{"formula": "Ta2W2VC5", "sg": "I4/mmm", "case": "(110) surface, 6.5 Å film", "xc": "r²SCAN", "average nearest-neighbor distance [angstrom]": 2.083, "slab thickness between the outermost nuclei [angstrom]": 4.598, "minimum distance between any two atoms [angstrom]": 1.944}
{"formula": "TiSn2PtSe8", "sg": "P1", "case": "neutral selenium monovacancy (V_Se) (site 3 of 8), 24 atoms/cell", "xc": "HISS", "electronic density of states near the Fermi level (within about 0.4 eV) [states/eV per atom]": 0.088}
{"formula": "Be2Hf(11-20)", "sg": "P6/mmm", "case": "t_film = 9.4 Å", "xc": "SCAN+rVV10", "electron work function [eV]": 4.42}
{"formula": "Gd2Si2O7 (gadolinium disilicate)", "sg": "P21/c", "xc": "PBEsol", "minimum distance between any two atoms [angstrom]": 1.631}
{"formula": "SrSn5Te6", "sg": "C2/m", "xc": "SevenNet-0 (machine-learned potential)", "Voigt–Reuss–Hill shear modulus [GPa]": 20.49, "Hill-averaged Young's modulus [GPa]": 51.99, "ν_H": 0.269, "aggregate compressional wave velocity V_P [km s⁻¹]": 3.324, "shear sound speed (polycrystalline) [km s⁻¹]": 1.870, "Debye temperature from elastic constants [K]": 190.9}
{"formula": "Ca3Pd2Ag(110)", "sg": "P4/mmm", "case": "t_film = 7.5 Å", "xc": "r2SCAN+SOC", "electron work function [eV]": 3.07}
{"formula": "CdSnWO6", "sg": "P42nm", "case": "neutral oxygen monovacancy (V_O) (4-fold site), 36 atoms/cell", "xc": "HISS", "computed largest energy gap near the Fermi level [eV]": 2.852, "computed energy separation between the highest filled and lowest empty states [eV]": 2.852}
{"formula": "TaSe2 (tantalum(IV) selenide)", "sg": "Cmce", "case": "2D form, 2-layer slab", "xc": "rev-vdW-DF2", "computed VBM–CBM gap [eV]": 0.00, "observed": "bulk TaSe2 (phase not stated): band gap 0 eV (a metal, no gap)"}
{"formula": "La3RhIn3Sn2", "sg": "P-62m", "xc": "PBEsol", "bulk modulus B_0 [GPa]": 70}
{"formula": "FePdSb4", "sg": "P21/c", "xc": "r2SCAN+rVV10", "electronic density of states near the Fermi level (within about 0.4 eV) [states/eV per atom]": 0.574}
{"formula": "Y2Ir4CuP3", "sg": "P-4m2", "case": "S substituting for P (4-fold site), 1 in 12", "xc": "HSE06", "remark": "doubtful: it includes the strain energy of another functional's geometry", "substitution energy E_sub [eV]": 1.09}
{"formula": "CdSiP2", "sg": "I-42d", "case": "Pt substituting for Cd, 1 in 10", "xc": "HSE06", "lattice parameter a [angstrom]": 5.692, "lattice constant c [angstrom]": 10.31, "doped-site bond distance d_avg, averaged over the 4 nearest neighbours [angstrom]": 2.363, "lattice volume change on a per-atom basis [%]": -1.660}